DFT results

r²SCAN+U run on Li₃Cr₂TiO₆ in P1̄ finished: effective mass of holes at an angle of 6° to [11̄1̄] = 2.3 m₀, mh* (26° from a*) = 12 m₀
r2SCAN run on ZrGa₂Al in I4̄m2 finished: closest Ga–Al contact distance = 2.75 Å, closest Zr–Ga contact distance = 2.75 Å
GW (G0W0 from r²SCAN) run on RhTaO₄ in I4₁md finished: computed bandgap = 2.26 eV
r2SCAN run on Sc₄In₂CN in P3̄m1 finished: reflectivity at 450 nm = 41 %, reflectivity at 550 nm = 47 %, reflectivity at 633 nm = 53 %, reflectivity at 650 nm = 53 %